DFT results

We ran PBEsol on NiCuGaAl (F4̄3m) and found that its elastic stiffness c44 is 100.7 GPa and its polycrystalline Poisson's ratio ν (Hill average) is 0.359. We ran PBEsol+D3(BJ) on K₃SeF (Pm3̄m) and found that its elastic stiffness c44 is 13.57 GPa, its polycrystalline Poisson's ratio ν (Hill average) is 0.241, its longitudinal sound velocity vl (polycrystalline) is 4.298 km s⁻¹, its speed of sound (shear waves, polycrystal) is 2.510 km s⁻¹ and its elastic Debye temperature θD is 285.4 K. When Ni₃Mo₂Al (P4/mmm) is calculated with MACE-MPA-0 (machine-learned potential), the elastic stiffness c44 is 131.1 GPa, the polycrystalline Poisson's ratio ν (Hill average) is 0.329, the longitudinal sound velocity vl (polycrystalline) is 6.171 km s⁻¹, the speed of sound (shear waves, polycrystal) is 3.116 km s⁻¹ and the elastic Debye temperature θD is 445.9 K. We ran PBEsol on MgHf₂C (R3m) (in the unit cell of MgTi₂C) and found that its elastic stiffness c44 is -5.53 GPa. When Ti2FePtCo2Al2 (P-4m2) is calculated with SevenNet-l3i5 (machine-learned potential), the elastic stiffness c44 is 75.15 GPa, the polycrystalline Poisson's ratio ν (Hill average) is 0.371, the longitudinal sound velocity vl (polycrystalline) is 5.541 km s⁻¹, the speed of sound (shear waves, polycrystal) is 2.512 km s⁻¹ and the elastic Debye temperature θD is 357.7 K. When Mg₂NiLi (Fm3̄m) is calculated with LDA, the elastic stiffness c44 is 52.41 GPa, the polycrystalline Poisson's ratio ν (Hill average) is 0.268, the longitudinal sound velocity vl (polycrystalline) is 6.202 km s⁻¹, the speed of sound (shear waves, polycrystal) is 3.492 km s⁻¹ and the elastic Debye temperature θD is 470.3 K. When NiCo₂ (Fd3̄m) (in the unit cell of RhCo₂) is calculated with PBEsol, the elastic stiffness c44 is 76.82 GPa, the largest atomic spin magnetic moment is 1.754 μB, the polycrystalline Poisson's ratio ν (Hill average) is 0.313, the longitudinal sound velocity vl (polycrystalline) is 5.389 km s⁻¹, the speed of sound (shear waves, polycrystal) is 2.813 km s⁻¹ and the elastic Debye temperature θD is 412.7 K. We ran SevenNet-0 (machine-learned potential) on Hg₂Be₃Se₅ (R3m) and found that its elastic stiffness c44 is 10.74 GPa, its polycrystalline Poisson's ratio ν (Hill average) is 0.368, its longitudinal sound velocity vl (polycrystalline) is 3.653 km s⁻¹, its speed of sound (shear waves, polycrystal) is 1.671 km s⁻¹ and its elastic Debye temperature θD is 199.2 K. We ran PBEsol on In₄GeSb₂Te (I4̄2m) and found that its elastic stiffness c44 is 26.00 GPa, its polycrystalline Poisson's ratio ν (Hill average) is 0.297, its longitudinal sound velocity vl (polycrystalline) is 3.498 km s⁻¹, its speed of sound (shear waves, polycrystal) is 1.880 km s⁻¹ and its elastic Debye temperature θD is 193.9 K. We ran HSE06 on Rb2MnBr4 (I4/mmm) (remark: not the ground state) and found that its elastic stiffness c44 is 5.16 GPa, its largest atomic spin magnetic moment is 4.678 μB, its polycrystalline Poisson's ratio ν (Hill average) is 0.304, its longitudinal sound velocity vl (polycrystalline) is 2.744 km s⁻¹, its speed of sound (shear waves, polycrystal) is 1.456 km s⁻¹ and its elastic Debye temperature θD is 147.4 K. We ran r2SCAN on Hg2CdSeTe2 (P3m1) and found that its elastic stiffness c44 is 11.90 GPa, its polycrystalline Poisson's ratio ν (Hill average) is 0.357, its longitudinal sound velocity vl (polycrystalline) is 2.952 km s⁻¹, its speed of sound (shear waves, polycrystal) is 1.392 km s⁻¹ and its elastic Debye temperature θD is 144.9 K. When CrW₃C₂N₂ (P6̄m2) is calculated with MACE-MPA-0 (machine-learned potential), the elastic stiffness c44 is 168.3 GPa, the polycrystalline Poisson's ratio ν (Hill average) is 0.317, the longitudinal sound velocity vl (polycrystalline) is 6.912 km s⁻¹, the speed of sound (shear waves, polycrystal) is 3.575 km s⁻¹ and the elastic Debye temperature θD is 555.6 K.